Crystal  System  Functional  Remark  Height of the departing fragment above its starting position at 221.8 fs [Å]
aminated monoclinic HfO2(001), with 3.8 bridging NH2 and 3.8 bridging OH per nm², then modified (added HCl: 5.7 per nm²)  recoil ejection of Cl from the surface, kick along the outward normal to the Cl atom, which has no covalent bonds to the surface and lies 0.08 Å below the highest atom, 1.06 nm² cell at 0 K, one trajectory after a recoil of 1.248 eV, the departing fragment being the kicked atoms with any ligands that hung on them, less any that have broken away  r²SCAN molecular dynamics  may be off, as the trajectory didn't conserve energy well  3.51